First-principles data

TlAsF4 [C2]; HSE06; computed band gap E_g: 5.69 eV
IrY2Si [Amm2], ε_[001] = -2%, uniaxial; HSE06; computed band gap E_g: 0.00 eV
CdLiCsF6 [P312]; r2SCAN+D3(BJ)-ATM; computed band gap E_g: 0.00 eV
CdCaAsH [P63mc], +1.5% axial strain along [11-20] at fixed cross-section; PBEsol; computed band gap E_g: 1.02 eV
Rb3KO2 [P-4m2]; PBE0-1/3; computed band gap E_g: 4.11 eV
Sn3S2Se4 [P3m1], +1% uniaxial strain along [0001], other dimensions held; PBEsol+D3(BJ); computed band gap E_g: 0.62 eV
SnSrP2O8 [C2/m]; QSGW; computed band gap E_g: 8.11 eV; vs observed: SnSrP2O8 (phase not stated): optical gap 3.76 eV (UV absorption edge, UV-Vis absorption)
HfTiMnIr [P4mm]; PBEsol; computed band gap E_g: 0.00 eV